Relaxed structures from a DFT study of Au on Si's site at the 90° Shockley partial in Si (Fd-3m)

They can include metastable forms and reference structures, such as a clean host or a free molecule. Learned potentials proposed many of the starting structures, and made any amorphous part.

The defect in the dipole's cell (AuSi575, charge -1), relaxed in r2SCAN:
576
Lattice="18.8433 -18.9121 -0.0004 21.0148 18.9121 -0.0003 0 0 15.3992" pbc="T T T"
Si 16.436 -12.998 0.039
Si 23.075 -12.993 0.042
Si 18.654 -12.209 0.035
Si 25.249 -12.161 0.036
Si 11.928 -9.84 0.032
Si 9.704 -5.78 0.046
Si 32.939 6.676 0.046
Si 26.255 9.061 0.001
Si 28.492 9.87 0.034
Si 15.164 12.159 0.038
Si 21.749 12.211 0.036
Si 17.337 12.988 0.044
Si 23.964 13.001 0.046
Si 20.992 -16.152 0.095
Si 16.509 -15.365 0.075
Si 7.472 -6.645 0.051
Si 9.694 -3.365 0.066
Si 5.058 -2.744 0.105
Si 37.844 -0.401 0.14
Si 35.526 0.37 0.149
Si 35.299 2.747 0.065
Si 8.643 2.897 0.126
Si 30.72 3.437 0.06
Si 4.327 3.567 0.098
Si 30.7 5.833 0.069
Si 17.229 15.335 0.095
Si 23.861 15.361 0.087
Si 19.397 16.162 0.087
Si 31.765 -2.877 0.184
Si 2.462 0.403 0.183
Si 4.723 -0.389 0.256
Si 9.087 0.619 0.531
Si 31.263 -0.626 0.626
Si 11.359 0.628 1.421
Si 29.045 -0.635 1.505
Si 15.752 -0.395 1.69
Si 24.695 0.405 1.703
Si 26.362 -5.938 1.849
Si 26.421 -3.604 1.817
Si 13.152 -3.469 1.822
Si 19.911 -3.54 1.826
Si 28.623 -2.914 1.807
Si 15.455 -2.74 1.817
Si 22.149 -2.735 1.818
Si 22.431 -0.385 1.759
Si 18.017 0.392 1.753
Si 18.292 2.74 1.814
Si 24.98 2.753 1.827
Si 11.774 2.909 1.782
Si 20.529 3.546 1.828
Si 27.278 3.489 1.833
Si 13.99 3.592 1.802
Si 14.052 5.93 1.843
Si 21.94 -9.851 1.916
Si 15.29 -9.839 1.925
Si 28.519 -9.801 1.867
Si 17.523 -9.055 1.914
Si 24.136 -9.046 1.908
Si 30.742 -6.795 1.87
Si 17.563 -6.691 1.873
Si 24.16 -6.704 1.869
Si 19.797 -5.9 1.866
Si 13.086 -5.848 1.877
Si 20.634 5.905 1.866
Si 27.339 5.872 1.887
Si 16.259 6.696 1.865
Si 22.867 6.699 1.876
Si 9.682 6.796 1.86
Si 16.281 9.039 1.907
Si 22.898 9.063 1.916
Si 11.904 9.803 1.87
Si 18.478 9.845 1.917
Si 25.129 9.851 1.929
Si 17.664 -16.146 2.005
Si 19.866 -15.356 2.009
Si 13.079 -13.021 1.971
Si 19.772 -12.999 1.965
Si 15.306 -12.212 1.961
Si 21.971 -12.204 1.96
Si 10.812 -9.015 1.958
Si 10.827 -6.612 1.959
Si 32.925 -6 1.978
Si 6.314 -5.878 1.98
Si 6.239 -3.507 2.016
Si 34.975 -2.761 2.028
Si 8.462 -2.644 2.026
Si 31.934 2.651 2.02
Si 5.43 2.77 2.033
Si 34.155 3.513 2.002
Si 7.561 3.66 2.038
Si 7.503 5.991 1.967
Si 29.587 6.665 1.973
Si 29.602 9.06 1.969
Si 18.438 12.197 1.96
Si 25.103 12.222 1.965
Si 20.631 13.004 1.964
Si 20.519 15.362 2.006
Si 22.717 16.155 2.015
Si 32.859 -3.674 2.057
Si 1.364 -0.401 2.085
Si 38.95 0.4 2.063
Si 34.567 -0.415 2.172
Si 5.796 0.424 2.202
Si 8.078 -0.308 2.389
Si 32.29 0.312 2.442
Si 12.378 -0.302 3.417
Si 28.034 0.309 3.465
Si 25.75 -0.399 3.616
Si 14.676 0.404 3.591
Si 29.648 -3.747 3.748
Si 16.559 -3.538 3.749
Si 18.822 -2.752 3.748
Si 25.424 -2.744 3.732
Si 12.027 -2.643 3.739
Si 19.094 -0.401 3.686
Si 21.351 0.406 3.69
Si 15 2.747 3.719
Si 17.225 3.532 3.743
Si 10.77 3.757 3.733
Si 18.634 -9.843 3.845
Si 25.223 -9.827 3.837
Si 20.85 -9.05 3.837
Si 27.421 -9.052 3.794
Si 14.167 -9.046 3.846
Si 14.2 -6.665 3.806
Si 20.885 -6.692 3.797
Si 27.427 -6.732 3.777
Si 29.647 -6.053 3.781
Si 16.455 -5.901 3.794
Si 23.099 -5.889 3.789
Si 23.204 -3.532 3.752
Si 28.397 2.657 3.752
Si 21.615 2.757 3.751
Si 23.875 3.548 3.756
Si 17.327 5.888 3.784
Si 23.972 5.912 3.799
Si 10.777 6.061 3.773
Si 12.998 6.734 3.773
Si 19.542 6.692 3.796
Si 26.225 6.683 3.814
Si 19.573 9.05 3.836
Si 13.003 9.053 3.795
Si 15.203 9.82 3.841
Si 21.785 9.85 3.845
Si 20.991 -16.151 3.941
Si 16.539 -15.352 3.931
Si 16.446 -12.99 3.891
Si 23.075 -12.993 3.891
Si 18.662 -12.204 3.885
Si 25.249 -12.161 3.885
Si 11.927 -9.845 3.879
Si 7.47 -6.639 3.904
Si 9.704 -5.779 3.896
Si 9.694 -3.364 3.915
Si 35.341 2.758 3.938
Si 30.727 3.386 3.915
Si 4.326 3.567 3.945
Si 30.71 5.805 3.898
Si 32.944 6.666 3.894
Si 26.254 9.064 3.852
Si 28.488 9.879 3.889
Si 15.173 12.15 3.893
Si 21.75 12.212 3.882
Si 17.341 12.997 3.889
Si 23.964 13.002 3.893
Si 17.237 15.352 3.938
Si 23.862 15.363 3.933
Si 19.412 16.162 3.943
Si 31.774 -2.88 3.983
Si 5.058 -2.741 3.951
Si 37.923 -0.393 4.021
Si 2.454 0.402 4.017
Si 8.642 2.897 3.976
Si 4.718 -0.388 4.095
Si 35.664 0.399 4.062
Si 31.331 -0.604 4.436
Si 9.087 0.62 4.38
Si 29.064 -0.616 5.313
Si 11.358 0.628 5.27
Si 15.754 -0.396 5.542
Si 22.423 -0.387 5.615
Si 18.021 0.391 5.609
Si 24.682 0.405 5.562
Si 11.773 2.909 5.632
Si 28.52 -9.8 5.716
Si 30.74 -6.791 5.716
Si 17.561 -6.691 5.725
Si 24.167 -6.695 5.719
Si 19.795 -5.9 5.718
Si 26.373 -5.926 5.698
Si 13.087 -5.85 5.727
Si 26.436 -3.588 5.664
Si 13.152 -3.47 5.672
Si 19.906 -3.541 5.68
Si 28.649 -2.901 5.651
Si 15.456 -2.741 5.668
Si 22.142 -2.736 5.674
Si 18.291 2.74 5.667
Si 24.978 2.752 5.676
Si 20.528 3.544 5.68
Si 27.278 3.487 5.682
Si 13.99 3.592 5.652
Si 14.053 5.93 5.693
Si 20.634 5.902 5.717
Si 27.338 5.869 5.734
Si 16.262 6.69 5.715
Si 22.864 6.699 5.728
Si 9.682 6.796 5.71
Si 11.904 9.805 5.718
Si 13.085 -13.014 5.825
Si 19.78 -12.992 5.816
Si 15.313 -12.208 5.812
Si 21.978 -12.199 5.811
Si 15.292 -9.837 5.776
Si 21.945 -9.844 5.766
Si 17.524 -9.054 5.765
Si 10.813 -9.018 5.806
Si 24.141 -9.039 5.758
Si 10.827 -6.613 5.808
Si 32.92 -5.989 5.818
Si 6.31 -5.869 5.829
Si 7.503 5.991 5.816
Si 29.595 6.641 5.81
Si 16.287 9.031 5.757
Si 29.606 9.046 5.809
Si 22.897 9.064 5.766
Si 18.48 9.847 5.764
Si 25.127 9.853 5.779
Si 18.443 12.202 5.804
Si 25.102 12.225 5.814
Si 20.639 13.001 5.814
Si 17.685 -16.14 5.863
Si 19.882 -15.348 5.862
Si 32.857 -3.656 5.886
Si 6.236 -3.501 5.865
Si 34.985 -2.761 5.874
Si 8.461 -2.642 5.875
Si 1.405 -0.397 5.945
Si 39.014 0.412 5.931
Si 31.953 2.661 5.883
Si 5.427 2.771 5.882
Si 34.174 3.525 5.858
Si 7.559 3.659 5.887
Si 20.533 15.358 5.857
Si 22.728 16.154 5.867
Si 34.619 -0.411 6.026
Si 5.79 0.424 6.048
Si 8.075 -0.306 6.235
Si 32.344 0.325 6.273
Si 12.376 -0.302 7.266
Si 28.065 0.32 7.305
Si 14.672 0.404 7.44
Si 19.101 -0.401 7.543
Si 25.772 -0.393 7.46
Si 27.423 -9.05 7.644
Si 20.89 -6.688 7.647
Si 27.43 -6.729 7.627
Si 29.65 -6.052 7.63
Si 16.456 -5.899 7.645
Si 23.105 -5.885 7.639
Si 29.659 -3.746 7.597
Si 16.559 -3.537 7.601
Si 23.214 -3.528 7.601
Si 18.823 -2.751 7.602
Si 25.436 -2.737 7.582
Si 12.026 -2.643 7.588
Si 21.363 0.405 7.553
Si 14.999 2.746 7.569
Si 28.403 2.666 7.602
Si 21.617 2.757 7.603
Si 17.223 3.533 7.595
Si 23.878 3.547 7.608
Si 10.769 3.757 7.583
Si 17.326 5.889 7.637
Si 23.973 5.911 7.649
Si 10.777 6.062 7.623
Si 12.997 6.737 7.623
Si 19.541 6.691 7.645
Si 13.002 9.057 7.644
Si 16.452 -12.985 7.743
Si 23.078 -12.99 7.742
Si 18.667 -12.2 7.736
Si 25.251 -12.158 7.736
Si 11.929 -9.841 7.73
Si 18.638 -9.839 7.696
Si 25.226 -9.824 7.687
Si 14.169 -9.043 7.697
Si 20.854 -9.047 7.687
Si 14.2 -6.663 7.657
Si 7.469 -6.637 7.746
Si 9.704 -5.778 7.743
Si 30.715 5.812 7.747
Si 26.225 6.681 7.663
Si 32.949 6.671 7.747
Si 19.573 9.049 7.682
Si 26.253 9.064 7.7
Si 15.203 9.821 7.682
Si 21.786 9.849 7.696
Si 28.488 9.88 7.726
Si 15.178 12.152 7.729
Si 21.752 12.21 7.735
Si 17.347 12.994 7.735
Si 23.966 13.002 7.745
Si 20.996 -16.149 7.797
Si 16.55 -15.346 7.784
Si 9.693 -3.363 7.764
Si 31.791 -2.897 7.831
Si 5.061 -2.741 7.805
Si 35.355 2.764 7.794
Si 8.641 2.898 7.826
Si 30.732 3.393 7.772
Si 4.33 3.569 7.799
Si 17.249 15.347 7.782
Si 23.866 15.362 7.787
Si 19.422 16.16 7.788
Si 37.959 -0.392 7.864
Si 2.473 0.406 7.881
Si 35.713 0.408 7.904
Si 4.73 -0.386 7.954
Si 9.082 0.62 8.229
Si 31.355 -0.621 8.25
Si 11.356 0.627 9.119
Si 29.098 -0.612 9.152
Si 15.75 -0.395 9.39
Si 24.734 0.402 9.43
Si 26.379 -5.921 9.548
Si 26.45 -3.583 9.513
Si 13.151 -3.468 9.521
Si 19.915 -3.538 9.531
Si 28.665 -2.893 9.5
Si 15.454 -2.739 9.518
Si 22.155 -2.733 9.526
Si 22.456 -0.386 9.473
Si 18.015 0.392 9.456
Si 18.291 2.741 9.516
Si 24.987 2.754 9.528
Si 11.772 2.908 9.482
Si 20.528 3.547 9.53
Si 27.283 3.488 9.537
Si 13.989 3.592 9.501
Si 14.052 5.93 9.542
Si 15.295 -9.832 9.627
Si 21.948 -9.842 9.617
Si 28.521 -9.797 9.567
Si 17.528 -9.05 9.616
Si 24.144 -9.036 9.608
Si 30.744 -6.786 9.567
Si 17.566 -6.687 9.575
Si 24.172 -6.691 9.569
Si 19.8 -5.897 9.569
Si 13.086 -5.847 9.576
Si 20.633 5.906 9.567
Si 27.341 5.872 9.583
Si 16.259 6.698 9.566
Si 22.866 6.7 9.578
Si 29.588 6.67 9.647
Si 9.683 6.798 9.56
Si 16.281 9.041 9.608
Si 22.898 9.063 9.617
Si 29.602 9.064 9.647
Si 11.905 9.809 9.568
Si 18.48 9.84 9.611
Si 25.129 9.852 9.63
Si 17.68 -16.141 9.721
Si 19.879 -15.348 9.715
Si 13.091 -13.008 9.678
Si 19.78 -12.992 9.669
Si 15.317 -12.203 9.663
Si 21.979 -12.197 9.661
Si 10.813 -9.011 9.654
Si 10.827 -6.609 9.656
Si 32.933 -6.006 9.66
Si 6.314 -5.877 9.68
Si 32.885 -3.682 9.724
Si 6.238 -3.506 9.717
Si 35.003 -2.766 9.714
Si 8.462 -2.643 9.727
Si 31.961 2.685 9.734
Si 5.43 2.772 9.735
Si 34.183 3.531 9.713
Si 7.561 3.661 9.739
Si 7.504 5.993 9.667
Si 18.444 12.191 9.65
Si 25.103 12.223 9.666
Si 20.637 12.999 9.665
Si 20.53 15.356 9.709
Si 22.726 16.153 9.718
Si 1.405 -0.397 9.799
Si 34.672 -0.409 9.847
Si 39.014 0.41 9.791
Si 5.795 0.425 9.906
Si 32.414 0.351 10.05
Si 8.077 -0.307 10.09
Si 12.375 -0.302 11.116
Si 28.183 0.307 11.197
Si 25.844 -0.399 11.33
Si 14.671 0.405 11.29
Si 16.559 -3.535 11.449
Si 18.823 -2.75 11.449
Si 25.457 -2.736 11.436
Si 12.025 -2.643 11.438
Si 19.097 -0.4 11.386
Si 21.356 0.407 11.391
Si 14.998 2.747 11.418
Si 28.428 2.677 11.449
Si 17.223 3.535 11.443
Si 10.77 3.756 11.433
Si 18.638 -9.84 11.546
Si 25.23 -9.819 11.538
Si 14.17 -9.038 11.546
Si 20.854 -9.046 11.537
Si 27.428 -9.041 11.494
Si 14.201 -6.659 11.506
Si 20.894 -6.687 11.498
Si 27.441 -6.718 11.477
Si 29.66 -6.032 11.481
Si 16.457 -5.897 11.494
Si 23.111 -5.882 11.49
Si 29.685 -3.719 11.452
Si 23.227 -3.525 11.453
Si 21.619 2.759 11.45
Si 23.88 3.548 11.457
Si 17.325 5.891 11.485
Si 23.975 5.911 11.498
Si 10.777 6.061 11.472
Si 12.997 6.736 11.472
Si 19.54 6.695 11.496
Si 26.228 6.68 11.513
Si 13.001 9.055 11.494
Si 19.571 9.053 11.536
Si 15.197 9.83 11.54
Si 21.785 9.85 11.546
Si 20.996 -16.15 11.648
Si 16.527 -15.355 11.637
Si 16.445 -12.99 11.596
Si 23.079 -12.989 11.593
Si 18.662 -12.203 11.587
Si 25.253 -12.155 11.586
Si 11.93 -9.834 11.577
Si 7.471 -6.644 11.6
Si 9.704 -5.78 11.595
Si 9.693 -3.365 11.615
Si 30.726 3.464 11.604
Si 4.33 3.57 11.649
Si 30.707 5.85 11.572
Si 32.947 6.685 11.594
Si 26.255 9.062 11.55
Si 28.492 9.872 11.581
Si 15.165 12.163 11.596
Si 21.75 12.21 11.586
Si 17.346 12.976 11.578
Si 23.965 13.001 11.596
Si 17.246 15.318 11.625
Si 23.862 15.361 11.638
Si 19.412 16.155 11.639
Si 31.836 -2.893 11.652
Si 5.059 -2.743 11.655
Si 37.938 -0.399 11.714
Si 2.464 0.404 11.738
Si 35.328 2.747 11.663
Si 8.642 2.897 11.676
Si 4.725 -0.389 11.807
Si 35.681 0.384 11.782
Si 31.567 -0.595 12.041
Si 9.085 0.619 12.081
Si 11.357 0.628 12.971
Si 29.256 -0.584 13.086
Si 15.751 -0.395 13.239
Si 22.442 -0.385 13.306
Si 18.016 0.393 13.303
Si 24.712 0.402 13.253
Si 11.773 2.909 13.332
Si 28.518 -9.801 13.416
Si 30.735 -6.793 13.418
Si 17.566 -6.686 13.424
Si 24.183 -6.683 13.419
Si 19.799 -5.897 13.416
Si 26.392 -5.906 13.4
Si 13.086 -5.849 13.427
Si 26.484 -3.561 13.367
Si 13.151 -3.469 13.371
Si 19.913 -3.538 13.377
Si 28.712 -2.865 13.367
Si 15.454 -2.74 13.367
Si 22.151 -2.733 13.369
Si 18.291 2.742 13.365
Si 24.99 2.75 13.373
Si 20.528 3.547 13.378
Si 27.289 3.483 13.385
Si 13.99 3.593 13.351
Si 14.052 5.93 13.392
Si 20.634 5.906 13.416
Si 27.344 5.867 13.433
Si 16.259 6.696 13.415
Si 22.867 6.7 13.427
Si 9.682 6.796 13.409
Si 11.901 9.804 13.416
Si 13.085 -13.004 13.523
Si 19.778 -12.994 13.517
Si 15.308 -12.197 13.511
Si 21.977 -12.196 13.511
Si 15.296 -9.829 13.476
Si 21.95 -9.84 13.466
Si 10.813 -9.016 13.506
Si 17.527 -9.048 13.465
Si 24.148 -9.03 13.458
Si 10.827 -6.612 13.508
Si 32.907 -5.977 13.526
Si 6.314 -5.878 13.53
Si 31.869 2.737 13.547
Si 34.11 3.539 13.548
Si 7.503 5.99 13.517
Si 29.597 6.647 13.511
Si 16.281 9.039 13.458
Si 29.606 9.047 13.507
Si 22.898 9.064 13.467
Si 18.477 9.847 13.466
Si 25.129 9.851 13.48
Si 18.438 12.2 13.509
Si 25.103 12.222 13.515
Si 20.634 13 13.516
Si 17.674 -16.145 13.566
Si 19.874 -15.351 13.563
Si 32.844 -3.645 13.623
Si 6.238 -3.507 13.567
Si 35.004 -2.81 13.555
Si 8.461 -2.644 13.577
Si 34.49 -0.521 13.601
Si 38.983 0.404 13.644
Si 5.43 2.77 13.584
Si 7.56 3.659 13.588
Si 20.522 15.356 13.56
Si 22.719 16.153 13.57
Si 1.385 -0.4 13.655
Si 5.795 0.423 13.756
Si 8.077 -0.308 13.94
Au 32.261 0.404 14.05
Si 12.376 -0.303 14.966
Si 28.098 0.321 15.024
Si 14.673 0.404 15.139
Si 19.098 -0.4 15.233
Si 25.787 -0.391 15.157
Si 21.357 0.406 15.236
Si 27.419 -9.054 15.344
Si 20.89 -6.691 15.345
Si 27.427 -6.736 15.33
Si 29.644 -6.062 15.335
Si 16.456 -5.898 15.343
Si 23.105 -5.886 15.337
Si 29.66 -3.761 15.32
Si 16.559 -3.536 15.298
Si 23.22 -3.528 15.296
Si 18.823 -2.75 15.297
Si 25.444 -2.734 15.278
Si 12.026 -2.643 15.288
Si 14.999 2.747 15.268
Si 28.415 2.672 15.309
Si 21.619 2.758 15.298
Si 17.223 3.535 15.293
Si 23.881 3.546 15.303
Si 10.77 3.757 15.283
Si 17.326 5.89 15.335
Si 23.976 5.91 15.347
Si 10.777 6.061 15.322
Si 12.996 6.736 15.322
Si 19.541 6.694 15.346
Si 12.999 9.055 15.344
Si 18.633 -9.845 15.394
Si 25.223 -9.828 15.387
Si 20.85 -9.051 15.386
Si 14.168 -9.041 15.396
Si 14.201 -6.662 15.356
Si 26.229 6.679 15.362
Si 19.571 9.052 15.386
Si 15.197 9.827 15.386
Si 21.785 9.85 15.396
